Computed values

At the MS2 level, rock salt VN in Fm-3m, no. 225 (remark: doubtful: it includes the strain energy of another functional's geometry) shows an E_form of -0.99 eV/atom. In the lab, VN (Fm-3m) shows a formation enthalpy of -217.3 kJ/mol (B1). At the PBEsol level, tetragonal TaLuSe4 in P-4m2, no. 115 shows an E_form of -0.86 eV/atom. At the PBE level, trigonal Co8MoNb2Ta in P3m1, no. 156 shows an E_form of -0.14 eV/atom. At the PET-MAD-S 1.6 (machine-learned potential) level, rhombohedral WTaCN in R3m, no. 160 shows an E_form of -0.44 eV/atom. At the PBE level, KY3S3TeSe in P-6 (remark: doubtful: it includes the strain energy of another functional's geometry) shows an E_form of -1.39 eV/atom. At the PET-OMat-S (machine-learned potential) level, orthorhombic ZrErC4 in Pmmm, no. 47 shows an E_form of 0.24 eV/atom. At the PBE level, hexagonal AlN in P6_3/mmc, no. 194 (NiAs-type input structure) shows an E_form of -1.09 eV/atom. When AlN (P63mc) is measured, the formation enthalpy is -318 kJ/mol (298.15 K). According to PBE+U, EuCa4Zn5Ge5 in P3m1 has an E_form of -0.50 eV/atom. According to MACE-MPA-0 (machine-learned potential), monoclinic NiPtW2 in C2/m, no. 12 has an E_form of 0.04 eV/atom. According to PET-OMat-S (machine-learned potential), MnFePdCo in P4mm has an E_form of -0.06 eV/atom. According to PET-MAD-S 1.6 (machine-learned potential), trigonal W3TaS4Se4 in P3m1, no. 156 (remark: doubtful: it includes the strain energy of another functional's geometry) has an E_form of -0.82 eV/atom. According to PBEsol, hexagonal WP2 in P6_3/mmc, no. 194 has an E_form of -0.37 eV/atom. According to revPBE+D3(BJ), monoclinic ordered Cd0.75Hg0.25S0.25Te0.75 in Pm, no. 6 (remark: doubtful: it includes the strain energy of another functional's geometry) has an E_form of -0.26 eV/atom. At the PBEsol level, monoclinic Sn2PbBaO6 in Pm, no. 6 shows an E_form of -1.89 eV/atom. According to rSCAN, PbBi2ZrO6 in R32 (remark: doubtful: it includes the strain energy of another functional's geometry) has an E_form of -1.74 eV/atom. At the SCAN level, tetragonal SnSi2Ge3 in I-4m2, no. 119 (remark: doubtful: it includes the strain energy of another functional's geometry) shows an E_form of 0.08 eV/atom. According to PBE, tetragonal NbHfN2 in P4/mmm, no. 123 (remark: doubtful: it includes the strain energy of another functional's geometry) has an E_form of -1.33 eV/atom. At the PET-MAD-S 1.6 (machine-learned potential) level, orthorhombic SnCd2Se2Te in Imm2, no. 44 shows an E_form of -0.49 eV/atom. At the r²SCAN+rVV10 level, rhombohedral ordered Sn0.5Ge0.2Si0.3 in R3m, no. 160 (remark: doubtful: it includes the strain energy of another functional's geometry) shows an E_form of 0.13 eV/atom. At the MACE-MPA-0 (machine-learned potential) level, tetragonal Ni4PdCo2Fe in P-4m2, no. 115 shows an E_form of 0.00 eV/atom. At the PET-OMAD-S+D3(BJ) (machine-learned potential) level, tetragonal Ca4SbI5 in I4/mmm, no. 139 shows an E_form of -1.68 eV/atom. According to optB88-vdW, Sc2InN3 in C2/c (remark: doubtful: it includes the strain energy of another functional's geometry) has an E_form of -1.41 eV/atom. According to PBEsol, trigonal B3InN2As2 in P3m1, no. 156 has an E_form of 0.13 eV/atom. According to PBEsol, cubic NaLi2As in Fm-3m, no. 225 has an E_form of -0.63 eV/atom. At the PET-MAD-S 1.6 (machine-learned potential) level, orthorhombic Ga2BAs3 in Imm2, no. 44 shows an E_form of -0.23 eV/atom. According to r²SCAN, Cu2InAlTe4 in I-4 (remark: doubtful: it includes the strain energy of another functional's geometry) has an E_form of -0.40 eV/atom. According to PBE, tetragonal PbYPS in P4/mmm, no. 123 has an E_form of -1.06 eV/atom. According to SCAN, Pd3AgCuIn in P3m1 (remark: doubtful: it includes the strain energy of another functional's geometry) has an E_form of -0.29 eV/atom. According to MACE-MPA-0 (machine-learned potential), CoNi3Si8 in Pmmm has an E_form of -0.40 eV/atom. At the PBE level, Si2GeN4 in P21/m shows an E_form of -0.82 eV/atom. At the SCAN level, WMoO6 in C2/m (remark: doubtful: it includes the strain energy of another functional's geometry) shows an E_form of -2.11 eV/atom. At the PBEsol+D3 level, monoclinic ordered InSe0.75S0.25 in Cm, no. 8 (remark: doubtful: it includes the strain energy of another functional's geometry) shows an E_form of -0.52 eV/atom.